First-principles data

At the PET-OMat-S (machine-learned potential) level, a (11-20)-oriented surface of WC-type tantalum nitride (13.3 Å thick film) shows a surface energy per unit area of 2.58 J m-2.
At the SevenNet-0+D3(BJ) (machine-learned potential) level, a (001)-oriented surface of cubic zirconium oxysulfide (11.3 Å thick film) shows a surface energy per unit area of 1.66 J m-2.
At the WC level, a (110)-oriented surface of cubic strontium fluoride in Fm-3m, No. 225 (14.3 Å thick film) (remark: doubtful: it includes the strain energy of another functional's geometry) shows a surface energy per unit area of 0.55 J m-2. In experiments on SrF2 (fluorite, Fm-3m), the surface energy is 0.356 J/m² (controlled cleavage).
At the DFT-PBEsol level, the (11-20) surface of HfZrN2 in P-6m2 (4.7 Å film) shows a surface energy per unit area of 2.82 J m-2.
According to DFT-PBEsol, the (100) surface of Li2Ag5 in C2/m (9.7 Å film) has a surface energy per unit area of 1.13 J m-2.
According to vdW-DF-C09, a (10-11)-oriented surface of ferric oxide in R-3c, No. 167 (5.8 Å thick film) (remark: doubtful: it includes the strain energy of another functional's geometry) has a surface energy per unit area of 2.12 J m-2. As measured, Fe2O3 (haematite, R-3c) has a mean surface energy of 1.357 J/m² (surface free energy in vacuo).
According to PET-OMAD-S (machine-learned potential), the (010) surface of TiGeO4 in Cmmm (13.0 Å film) has a surface energy per unit area of 0.94 J m-2.
According to PET-OMat-S (machine-learned potential), the (100) surface of In2SeS in Pmn21 (6.1 Å film) has a surface energy per unit area of 0.49 J m-2.
According to PET-OMat-S (machine-learned potential), the (001) surface of Al in Fm-3m (10.0 Å film) has a surface energy per unit area of 0.90 J m-2. Experiment gives Al (Fm-3m) a mean surface energy of 1.08 J/m² (polycrystal).
At the PET-MAD-S 1.6 (machine-learned potential) level, the (11-20) surface of In2NP in P3m1 (9.7 Å film) shows a surface energy per unit area of 0.49 J m-2.
According to WC, the (0001) surface of Li3Ga2 in R-3m (9.2 Å film) (remark: doubtful: it includes the strain energy of another functional's geometry) has a surface energy per unit area of 1.92 J m-2.
At the MACE-MPA-0+D3(BJ) (machine-learned potential) level, a (110)-oriented surface of double perovskite LiBa2ReO6 in Fm-3m, No. 225 (8.6 Å thick film) shows a surface energy per unit area of 0.94 J m-2.
At the DFT-PBEsol level, the (11-20) surface of CdMgS2 in P3m1 (6.1 Å film) shows a surface energy per unit area of 0.52 J m-2.
According to PET-OMat-S (machine-learned potential), a (11-20)-oriented surface of ZrMoN2 in P-6m2, No. 187 (5.9 Å thick film) has a surface energy per unit area of 1.80 J m-2.
At the SevenNet-l3i5 (machine-learned potential) level, a (001)-oriented surface of beta-tin telluride (12.6 Å thick film) shows a surface energy per unit area of 0.14 J m-2.
According to DFT-PBEsol, a (11-20)-oriented surface of CoCu in P-6m2, No. 187 (4.9 Å thick film) has a surface energy per unit area of 2.32 J m-2.
At the DFT-PBE level, a (100)-oriented surface of ordered Hf0.5Ti0.5N in P4/nmm, No. 129 (6.3 Å thick film) shows a surface energy per unit area of 2.62 J m-2.
According to DFT (LDA), a (11-20)-oriented surface of ordered Ga0.5Al0.5N in R-3m, No. 166 (5.9 Å thick film) (remark: doubtful: it includes the strain energy of another functional's geometry) has a surface energy per unit area of 2.55 J m-2.
At the DFT-PBE level, the (100) surface of PdF4 in I41md (13.2 Å film) (remark: doubtful: it includes the strain energy of another functional's geometry) shows a surface energy per unit area of 0.60 J m-2.
According to PET-OMat-S (machine-learned potential), a (11-20)-oriented surface of ordered AlAs0.5Sb0.5 in P3m1, No. 156 (8.4 Å thick film) has a surface energy per unit area of 0.48 J m-2.
According to SevenNet-l3i5 (machine-learned potential), a (11-20)-oriented surface of NiCuAl3 in P-3m1, No. 164 (8.1 Å thick film) has a surface energy per unit area of 1.30 J m-2.
According to DFT-PBEsol, a (110)-oriented surface of molybdenum tetraboride in Immm, No. 71 (12.6 Å thick film) has a surface energy per unit area of 2.27 J m-2.
According to DFT-PBE, a (010)-oriented surface of GeSi2N4 in P21/m, No. 11 (7.4 Å thick film) (remark: doubtful: it includes the strain energy of another functional's geometry) has a surface energy per unit area of 2.46 J m-2.
According to DFT-PBE, a (100)-oriented surface of ordered Hf0.5Ti0.5O2 in P-421m, No. 113 (7.1 Å thick film) has a surface energy per unit area of 0.93 J m-2.